First-principles data

BEEF-vdW predicts that a neutral arsenic monovacancy (V_As) (site 2 of 2) in monoclinic Al4NAs3 in C2 (48-atom supercell, referenced to the pure elements) (remark: doubtful: it includes the strain energy of another functional's geometry) has a defect formation energy of 0.9 eV.
PET-OMAD-S (machine-learned potential) gives neutral carbon in an interstitial position (C_i) in tetragonal Zn3GeSb4 in I-42m (32-atom supercell, referenced to the pure elements) a defect formation energy of 2.5 eV.
DFT-HSE06 predicts that a neutral As-on-Sb antisite in Zr10CrSb4As in C2 (32-atom cell, from the pure elements) (remark: doubtful: it includes the strain energy of another functional's geometry) has a defect formation energy of -0.4 eV.
DFT-PBEsol gives a neutral sulfur monovacancy (V_S) in monoclinic Li2PbSnS2Se2 in C2 (32-atom supercell, referenced to the pure elements) a defect formation energy of 1.4 eV.
DFT-r2SCAN predicts that neutral antisite niobium on the cobalt sublattice (Nb_Co) in cubic NbCo4Ni in F-43m (24-atom supercell, referenced to the pure elements) has a defect formation energy of 1.1 eV.
r2SCAN+rVV10 predicts that a neutral lead monovacancy (V_Pb) (site 1 of 4) in triclinic Pb7STe6 in P-1 (28-atom supercell, referenced to the pure elements) has a defect formation energy of 2.3 eV.
SevenNet-0+D3(BJ) (machine-learned potential) gives a neutral sulfur monovacancy (V_S) in tetragonal ordered Cd0.5Hg0.5S in I-42d (32-atom supercell, referenced to the pure elements) a defect formation energy of 1.8 eV.
DFT-HSE06 predicts that a neutral tantalum monovacancy (V_Ta) (next to 4 Ru and 4 Ta) in cubic Ta3Ru in Fm-3m (32-atom cell, Ru-rich growth conditions) (remark: doubtful: it includes the strain energy of another functional's geometry) has a defect formation energy of 3.9 eV.
PET-OMat-S (machine-learned potential) gives a neutral silicon monovacancy (V_Si) (8-fold site) in orthorhombic Ca2ScPt4Si3 in C222 (30-atom supercell, referenced to the pure elements) a defect formation energy of 1.8 eV.
PET-OMat-S (machine-learned potential) predicts that neutral antisite vanadium on the silicon sublattice (site 6 of 6) in rhombohedral V2Co3NiSi6 in R3m (36-atom supercell, referenced to the pure elements) has a defect formation energy of 1.9 eV.
PET-OMAD-S (machine-learned potential) predicts that a neutral silicon monovacancy (V_Si) in tetragonal BaGa3Si in I4mm (45-atom supercell, referenced to the pure elements) has a defect formation energy of 0.9 eV.
DFT-PBEsol gives neutral antisite cadmium on the tellurium sublattice (Cd_Te) (next to 1 Cd and 3 Mg) in monoclinic Mg2Cd3Se3Te2 in Cm (30-atom supercell, referenced to the pure elements) a defect formation energy of 3.6 eV.